First-principles data

InZr2Te4 (P2/m)
functional: r²SCAN+rVV10
enthalpy of formation: -0.86 eV/atom

LiCaO (P42/mmc)
functional: DFT-r2SCAN
enthalpy of formation: -1.74 eV/atom

RuPtIn2 (Fm-3m)
functional: r²SCAN+rVV10
enthalpy of formation: -0.26 eV/atom

Ca5AsS4 (I4/m)
functional: r²SCAN+rVV10
enthalpy of formation: -2.12 eV/atom

Pd5SnGe2 (I4/mcm)
functional: DFT-PBEsol
enthalpy of formation: -0.49 eV/atom

Li2Zr4N5 (P-3m1)
functional: DFT-r2SCAN
enthalpy of formation: -1.65 eV/atom

Sr6Y2ZrN6 (P-31m)
functional: DFT-r2SCAN
enthalpy of formation: -1.14 eV/atom

LaCuO3 (R-3c)
functional: DFT-r2SCAN
enthalpy of formation: -2.23 eV/atom

AlAsO4 (P2/c)
functional: DFT-r2SCAN
enthalpy of formation: -2.14 eV/atom
experimental value: AlAsO4 (P3121): formation enthalpy -1431.1 kJ/mol, or -2.4721 eV/atom (298.15 K)

La3Mg2P2S2 (R-3m)
functional: r²SCAN+rVV10
enthalpy of formation: -1.74 eV/atom

KBa2Bi2O7 (I4/mmm)
functional: DFT-r2SCAN
enthalpy of formation: -1.88 eV/atom

Ge4AsTe4 (Cm)
functional: rev-vdW-DF2
enthalpy of formation: -0.07 eV/atom

MnPd3O8 (R-3m)
functional: DFT-HSE06
enthalpy of formation: -0.56 eV/atom

Ca2PdV2O8 (P-1)
functional: DFT-r2SCAN
enthalpy of formation: -2.64 eV/atom

Si20C3 (Pm-3n)
functional: DFT-r2SCAN
enthalpy of formation: 0.24 eV/atom

K3B2As3 (Cmcm)
functional: DFT-HSE06
enthalpy of formation: -0.25 eV/atom

Na2Zn4W4SiO16F6 (C2/m)
functional: r²SCANh
enthalpy of formation: -2.44 eV/atom

CaMg2Sn2 (P-3m1)
functional: r²SCAN+rVV10
enthalpy of formation: -0.32 eV/atom

C14H3F4 (P-6)
functional: DFT-r2SCAN
enthalpy of formation: -0.54 eV/atom

In4Bi3 (Cmcm)
functional: r²SCAN+rVV10
enthalpy of formation: 0.01 eV/atom

ZrNiAl2 (Cmcm)
functional: r²SCAN+rVV10
enthalpy of formation: -0.67 eV/atom

Cu4Sn11Te13 (P-3m1)
functional: DFT-r2SCAN
enthalpy of formation: -0.18 eV/atom

RbInSb4 (C2)
functional: r²SCAN+rVV10
enthalpy of formation: -0.26 eV/atom

Cs4Ti3SiB4O16 (I-42m)
functional: DFT-r2SCAN
enthalpy of formation: -2.75 eV/atom

WRh2 (P21/m)
functional: DFT-r2SCAN
enthalpy of formation: -0.23 eV/atom

TiVTc2 (Fm-3m)
functional: DFT-r2SCAN
enthalpy of formation: -0.50 eV/atom

SrCu8Au4Zn (I4/mcm)
functional: DFT-r2SCAN
enthalpy of formation: -0.17 eV/atom

MgZrTe2I2 (P-3m1)
functional: r²SCAN+D4
enthalpy of formation: -1.14 eV/atom

Cs6Cd6Te11 (Pbam)
functional: r²SCAN+rVV10
enthalpy of formation: -0.86 eV/atom

ordered Mg0.5Hg0.25Cd0.25Se (I-42m)
functional: r²SCAN+rVV10
enthalpy of formation: -0.96 eV/atom

LiNbB4 (P6/mmm)
functional: DFT-r2SCAN
enthalpy of formation: -0.52 eV/atom

SrGd2ThAs4 (P2/c)
functional: r²SCAN+rVV10
enthalpy of formation: -1.66 eV/atom